Computed values

Ba1 Cs1 I3 [Cmcm] was studied in PBEsol0, where its calculated energy gap equals 5.38 eV.